We ran DFT (r2SCAN) on O12Y4Zr3 [P-1] and found that its ΔE_hull is 0.0 meV per atom, its cohesive energy is 7.40 eV/atom and its density is 5.41 g/cm3.
When Mo3Se2Te4 [P-6m2] is calculated with r2SCAN+rVV10, the ΔE_hull is 39 meV per atom, the cohesive energy is 4.13 eV/atom, the density is 7.15 g/cm3 and the ΔHf (incl. SOC) is -0.410 eV/atom.